{"formula": "-1%-strained Ni(1 ML)/Cu(111) surface with adsorbed oxygen", "xc": "BEEF-vdW (Quantum ESPRESSO, free layers: 2, k points: 10, layers: 4, smearing ev: 0.1)", "adsorption energy of atomic oxygen at 1/4 monolayer coverage [eV]": -2.46}